{"formula": "α-quartz SiO₂", "sg": "P3₂21", "case": "complex formed by an O vacancy and Sn substituting for Si, charge +1, spin 1/2, about C1 symmetry, nucleus: Sn with 3 O at 1.93 to 1.95 Å, part of the defect and with the most spin", "xc": "HSE06", "remark": "this charge is never the stable one; the isotropic part lacks core polarization", "smallest-magnitude principal value of the ¹¹⁹Sn hyperfine tensor [MHz]": -12741, "intermediate-magnitude principal component of the tin-119 hyperfine interaction [MHz]": -12758, "largest-magnitude principal value of the ¹¹⁹Sn hyperfine tensor [MHz]": -13827}
{"formula": "bare Si(001)(2×1) in a four-dimer periodic model", "case": "reaction SiH4(g) → SiH3* + H* (dissociative adsorption) at the two atoms of one dimer (bare Si and bare Si), 1.18 nm² surface cell", "xc": "rev-vdW-DF2//r2SCAN+rVV10", "remark": "not checked against measurements", "adsorption energy prior to reaction, negative for binding [eV]": -0.36, "energy change on going from the separated reactants to the product [eV]": -2.00}
{"formula": "low-density a-InGaZnO₄ model with ρ = 4.75 g·cm⁻³", "case": "O atom (bonded to 1 In, 1 Ga and 1 Zn; to 1 Ga and 2 Zn without the defect; 2.65 Å from the defect) at an O vacancy (charge 0; the missing O was bonded to 2 In and 1 Ga; nearest metals In at 1.5 Å, Ga at 1.9 Å, Zn at 3.0 Å, In at 3.1 Å and Ga at 3.4 Å)", "xc": "LAK on r2SCAN geometries", "remark": "such values missed their lab check; a learned potential made the glass; includes a lasting rearrangement of the glass", "nuclear quadrupole coupling constant C_Q of ¹⁷O [MHz]": 4.77}
{"formula": "dissociation of adsorbed H₂ into 2 adsorbed H atoms on Mo(110) at an O precoverage of 8.0 nm⁻²", "case": "surface cell area 1.12 nm²", "xc": "r2SCAN+rVV10//rev-vdW-DF2", "remark": "the same calculation in rev-vdW-DF2 missed its lab check on clean surfaces' barriers; getting through the layer probably has a higher barrier; it binds differently on the clean surface; the top lies below the separated reactants or products", "transition-state energy relative to that on the clean surface, both referenced to the gas phase [eV]": 0.20}
{"formula": "adsorbate-free Ru(0001)", "case": "Cl atom (bonded to 3 Ru of the surface; one of 3 alike) of reacted MoOCl4 (split into ClMoO (on Ru) and 3 × Cl (on Ru)), surface concentration Γ = 0.99 nm⁻²", "xc": "r2SCAN+rVV10", "remark": "other products may be lower", "shortest Cl–Ru bond length to the surface [Å]": 2.47, "maximum Cl–Ru bond distance to the substrate [Å]": 2.48, "height along the surface normal, measured from the adsorbate-free slab's topmost heavy atom [Å]": 1.9}
{"formula": "OH-terminated amorphous HfO₂ (6.7 OH nm⁻²)", "case": "surface Hf atom (bonded to 6 O, and to F of the adsorbate; 3.1 Å below the adsorbate-free surface's top heavy atom) beside reacted ClF3 (split into ClF (with no bond to the surface) and 2 × F (on Hf)), surface concentration Γ = 0.84 nm⁻²", "xc": "r2SCAN+rVV10", "remark": "one small patch, and a learned potential made the glass; other products may be lower", "distance from Hf to its nearest bonded O neighbour [Å]": 2.06, "largest bonded Hf–O distance [Å]": 2.33, "distance from surface Hf to the bonded F atom of the adsorbate [Å]": 2.05}
{"formula": "amorphous form of In₂O₃", "case": "O atom (bonded to 4 In; 3.65 Å from the defect) at an O vacancy holding one H (charge +1; as H on metal; the missing O was bonded to 3 In; nearest metals In at 1.9 Å, In at 2.0 Å, In at 2.9 Å, In at 3.6 Å and In at 3.7 Å)", "xc": "r2SCAN", "remark": "such values missed their lab check; a learned potential made the glass; the sign means little, as η is near 1", "nuclear quadrupole coupling constant C_Q of ¹⁷O [MHz]": -1.67, "asymmetry parameter η of the electric field gradient tensor": 0.91}
{"formula": "gas-phase reaction NbOBr3 → NbOBr2 + Br", "xc": "CCSD(T)//PBE0-D3(BJ)", "remark": "not checked against measurements", "bond dissociation enthalpy (BDE) at 298 K [kJ mol⁻¹]": 366.3}
{"formula": "beta-Si₃N₄", "case": "complex formed by P substituting for Si and B substituting for Si, charge 0, C1 symmetry, local vibrational mode: the highest of 6, mostly of atoms other than the defect's P and B, in a phonon gap", "xc": "HSE06 at r2SCAN's lattice", "remark": "its lab check passed, but had no case like this", "wave number within the harmonic approximation [1/cm]": 837}
{"formula": "CoCl* + H* -> Co* + HCl* on CoSi(100) (Co/Si termination)", "xc": "r2SCAN+rVV10//rev-vdW-DF2", "remark": "the same calculation in rev-vdW-DF2 missed its lab check; the energy of spin polarization is rev-vdW-DF2's; the saddle is mainly another motion than the bond's breaking; the slab's lower magnetic state isn't used", "activation barrier from reactants adsorbed at infinite separation [eV]": 1.99}